BN (F-43m) / LDA / computed bandgap: 4.35 eV [experiment: band gap 6.4 eV (zincblende, 300 K)]
wurtzite MgTe (P6_3mc) / LDA / computed bandgap: 2.49 eV [experiment: band gap 3.49 eV (β, wurtzite, direct)]